First-principles data

Crystal  Symmetry  Functional  450 nm reflectance [%]  550 nm reflectance [%]  633 nm reflectance [%]  650 nm reflectance [%]
Ca8Rh2Au3  Cmmm  r2SCAN  53  58  62  62
La₂YScSb₄  P2/m, No. 10  r2SCAN+rVV10  41  39  40  40
ScRuAl4  Pmma  r2SCAN  49  53  58  58
NdNiAl4  Cmcm  r2SCAN  55  55  55  55
Ca2Mg3Cu4  C2/m  r2SCAN  63  77  79  79
NbPd₁₂Cu₃  P4/mmm, No. 123  r2SCAN  56  63  69  69
Ca₂GaSi₃  Imm2, No. 44  r2SCAN  40  39  46  48
MgRuSi  P4/nmm, No. 129  r2SCAN  46  54  52  52
SrCuZnGe₂  I4̄m2, No. 119  r2SCAN  50  46  42  42
Ta₅WAs₂  Immm, No. 71  r2SCAN  49  53  56  57
Mg₄NiIrIn₂  P6̄m2, No. 187  r2SCAN  52  55  59  61
LaPd₂SnBi  P4/nmm, No. 129  r2SCAN  40  47  50  50
Mg₂NiPd  P4/mmm, No. 123  r2SCAN  61  61  62  61
YSc₃Ir₂  Pmc2₁, No. 26  r2SCAN  46  45  47  48
Ca₂Pd₂In  Cmmm, No. 65  r2SCAN  50  57  59  59
Y₈As₄PSe₃  R3̄m, No. 166  r2SCAN  31  24  22  21
CaCoP  C2/m  r2SCAN  38  44  46  46
SrRh2Zn9  I41/amd  r2SCAN  60  60  62  63
TiAu₄Zn  C2/m, No. 12  r2SCAN  46  51  54  54
La₄Pt₂Au₃  P3̄m1, No. 164  r2SCAN  41  48  56  59
Nb₂FeCo₉  P4/mmm, No. 123  r2SCAN  63  65  66  66
inverse perovskite Sc₃InC  -  r2SCAN  56  47  42  42
SrMgZn  P4/nmm, No. 129  r2SCAN  57  70  71  73
D023 MnPd3  I4/mmm  r2SCAN  57  58  59  60
Ca₅PtAu₂  Pbam, No. 55  r2SCAN  62  66  66  66
Pd₉Sb₂Te  P4/mmm, No. 123  r2SCAN  60  62  64  64
Sr₂IrPdAl₄  Amm2, No. 38  r2SCAN  36  49  59  61
Ta3Ru4Ge  Pmmm  r2SCAN  56  55  52  52
Sr₄TlSn₃  Pmm2, No. 25  r2SCAN  47  49  43  42
Sc₂Zr₃TaN₆  C2/m, No. 12  r2SCAN  66  87  90  91
AgIn3Sn  Fmmm  r2SCAN  84  85  86  86
La₂RuAl₃  R3̄m, No. 166  r2SCAN  54  58  59  59